low-density a-InGaZnO4 model with ρ = 4.75 g·cm⁻³, In atom (bonded to 5 O at 2.04 to 2.21 Å), defect-free, melt-quenched sample 1 / r2SCAN (remark: such values missed their lab check, which had only other elements; a learned potential made the glass) / quadrupole coupling C_Q of ¹¹⁵In: 277 MHz / field-gradient asymmetry η: 0.42